Compound	Space group	System	Functional	Result
CuAu-ordered CuInS2	P-4m2	Cu migration by the vacancy mechanism, charge: 1, path: the easiest that leads in all three directions	r2SCAN on a learned potential's paths	migration barrier in all three directions 1.39 eV
LuCuS<sub>2</sub>	P3m1	(20-21) facet, top layer S, then Cu, from the bulk band edges	hybrid DFT (HSE06)	ionization energy 6.13 eV